Calculated properties

formula, space group, case, theory, remark, result
Cu2O, Pn-3m, "interstitial Cr, with the pure elements as reservoirs", rev-vdW-DF2 with HSE06 band edges, a lower state may be missing; not checked against measurements, formation energy with Fermi level in mid gap 2.15 eV; most stable charge with Fermi level in mid gap 0.00 e
"1.0×10²¹ cm⁻³ N-doped SiC (polytype 4H, P63mc, Si-site dopant fraction 2.08%)", -, "dopants: neutral and periodic, site: hexagonal, neighbors: 4 C, lattice: undoped r2SCAN, site symmetry: 3m, SOC: off", HSE06 on r²SCAN geometries, "not checked against measurements; another form is close in energy, and other methods may prefer it", computed mean energy of the minority-spin N p level in the gap (above the valence band edge) 2.85 eV; computed bottom of the minority-spin N p level in the gap (above the valence band edge) 2.84 eV; computed top of the minority-spin N p level in the gap (above the valence band edge) 2.86 eV; filling of the minority-spin N p level in the gap 0.0 %; share on N of the minority-spin N p level in the gap 27 %
beta-Ga2O3, C2/m, "Au on Ga's site, in its lowest form at each charge", HSE06, not checked against measurements, "relaxation volume (charge +1, Fermi level at the valence band top) 5.8 Å³; relaxation volume (charge +1, Fermi level at the conduction band bottom) 13.2 Å³"
the gas-phase dissociative electron attachment e⁻ + Zr(OMe)4(OH2) → Zr(OMe)3(OH2) + OCH3⁻, -, -, ωB97M-V//ωB97X-D3(BJ), not checked against measurements, thermochemical threshold energy at 0 K 3.37 eV